First-principles data

Crystal, Symmetry, Case, Theory, Remark, Result
Ti₂WRu, No. 123, "(110) face, 4.3 Å film", HSE, -, density of states within about 0.2 eV of the Fermi energy 0.822 states/eV per atom
YCu₂Ga₂, No. 129, "(100) face, 6.1 Å film", r²SCAN, -, ⟨d_NN⟩ 2.512 Å; film thickness (nucleus to nucleus) 4.469 Å; shortest interatomic distance 2.312 Å
TlMo₂O₂Cl₇, No. 2, "Sc at the Mo position (5-fold site), 1 in 8", r²SCAN, doubtful: it includes the strain energy of another functional's geometry, ΔE_sub -0.62 eV
RbMgBO₃, No. 198, "neutral interstitial Li, 24-atom cell", r2SCAN+SOC, -, total spin moment m_s of the cell 0.997 μB; max. atomic spin moment m_s 0.097 μB; magnitude of the largest atomic orbital magnetic moment 0.000 μB
Zr₃TiWSi₃, No. 188, "Hf at the Ti position, 1 in 4", r2SCAN+SOC, -, density of states within about 0.4 eV of the Fermi energy 0.548 states/eV per atom
Sc₃ZnAl₂, No. 123, -, HSE, -, density of states within about 0.4 eV of the Fermi energy 0.386 states/eV per atom
Ag2GeS2Te, Imm2, "(010) surface, 5.9 Å film", HSE, -, ionisation energy 5.54 eV
NaSr₃Sb₂H, No. 71, "(010) face, 12.2 Å film", SevenNet-0 (machine-learned potential), -, surface energy 0.44 J/m^2
RuCuAl₂, No. 225, "(110) face, 10.5 Å film", rev-vdW-DF2, -, E_vac − E_F 4.91 eV
Fe₄NiAl₅, No. 123, "(110) face, 6.1 Å film", GGA-PBEsol, doubtful, spin polarization ratio near the Fermi energy -55.21 %
GaAlBP₃, No. 156, "As at the P position (next to 1 B), 1 in 27", r²SCAN, -, cell length a 3.654 Å; unit-cell parameter c 9.118 Å; average distance from the impurity site to its closest neighbour 2.063 Å; relative change in volume per atom 0.450 %
Y2Pt2In3, C2/m, -, LDA, -, calculated E_g 0.00 eV
Hf₄NiPtSi₆, No. 42, -, optPBE-vdW, -, density of states within about 0.4 eV of the Fermi energy 0.313 states/eV per atom; mixing enthalpy with respect to Fmmm Hf₂NiSi₃ and Fmmm Hf₂PtSi₃ 1.256 meV per atom
SrZnGa₂, No. 63, "(001) face, 10.1 Å film", r2SCAN+D3(BJ), -, surface energy 1.14 J/m^2
PtNi₃, No. 166, "(10-10) face, 6.0 Å film", HSE, -, magnetization M 0.85 μ_B/atom
BaAg₂SiS₂Te₂, No. 5, -, GGA-PBEsol, -, effective mass of electrons 0.46 m_0
TaNbCrRu, -, "(110) film, about 11 Å thick", SG4, -, density of states within about 0.2 eV of the Fermi energy 1.001 states/eV per atom
rubidium carbodiimide (Rb₂CN₂), No. 12, "Si at the C position, 1 in 7", r2SCANh, -, calculated width of the largest electronic gap close to E_F 2.813 eV; calculated E_LUMO − E_HOMO 2.813 eV
SrRh₂O₆, No. 162, "neutral vacant O site, 27-atom cell, from the pure elements", r2SCAN+D3(BJ)-ATM, -, formation enthalpy 1.95 eV
MgCdHgS₃, No. 156, "Cu at the Hg position (site 2 of 2), 1 in 6", GGA-PBEsol, "doubtful: the moment doesn't fit the electron count, so bands are partly filled on this k-mesh", total spin moment m_s of the cell 0.553 μB; max. atomic spin moment m_s 0.169 μB
SiSbS₃, No. 148, -, HSEsol, -, calculated E_g 1.28 eV
Ba3Pd7In2, -, "(100) film, about 14 Å thick (on the ordered crystal's own axes), with Mg for the outermost In", HSE, doubtful: a label or description may not fit the structure that was computed, E_vac − E_F 3.11 eV
In4NPAs2, P-42m, "Si substituting for As, 1 in 8", r²SCAN, -, ΔE_sub 1.77 eV
ScNb₂B₄, No. 71, "(010) face, 8.4 Å film", optB88-vdW, -, E_vac − E_F 4.44 eV